First-principles data

ordered Si<sub>0.5</sub>Ge<sub>0.5</sub>O<sub>2</sub>(0 1 0) surface (Cmmm), 12.4 Å thick film
functional: PET-OMAD-S (machine-learned potential)
surface energy σ: 1.08 J/m2

RhAsI (P3m1), sheet, 1 layer
functional: GGA-PBE
remark: doubtful
work function Φ: 4.54 eV

MgInAlO<sub>4</sub> (R3m), neutral Vac<sub>Al</sub>, supercell of 28 atoms
functional: r²SCAN
total spin moment per cell: 3 μB
maximum site-projected spin moment: 0.658 μB

Nb<sub>2</sub>CN (Pm), P<sub>C</sub> (site 1 of 3), 1 out of 6
functional: GGA-PBEsol
lattice constant a: 4.459 Å
b: 4.495 Å
lattice parameter c: 7.072 Å
average of the 6 shortest interatomic distances from the doping site: 2.413 Å
relative change in volume per atom: 4.241 %

TiCu, (100) film, about 8 Å thick, with Ag for the outermost Cu
functional: SCAN
work function Φ: 3.76 eV

Ti<sub>7</sub>PtSi<sub>8</sub> (Pm), Al<sub>Si</sub> (site 1 of 8), 1 out of 16
functional: GGA-PBE
electronic density of states near the Fermi level (within about 0.4 eV): 0.582 states/eV per atom

hcp Ag (P63/mmc), In substituting for Ag, 2.78% In
functional: GGA-PBE
electronic density of states near the Fermi level (within about 0.4 eV): 0.309 states/eV per atom

GeSi<sub>4</sub>C (Imm2)
functional: GGA-PBE
remark: doubtful: it includes the strain energy of another functional's geometry
enthalpy of formation: 0.30 eV per atom

CoCu<sub>2</sub>(1 1 0) surface (C2/m), 7.1 Å thick film
functional: GGA-PBEsol
work function Φ: 4.32 eV

calcium dihydride(1 1 0) surface (Fm-3m), 22.8 Å thick film
functional: SevenNet-0 (machine-learned potential)
surface energy σ: 0.59 J/m2

4H-germanium(0001) surface, H-terminated 13.4 Å slab
functional: GGA-PBE
slab thickness between the outermost non-H nuclei: 10.72 Å
minimum pair distance r<sub>min</sub> (H atoms omitted): 2.479 Å

rhombohedral chromic bromide, atomically thin sheet, 3-layer-thick film
functional: GGA-PBE
maximum site-projected spin moment: 2.761 μB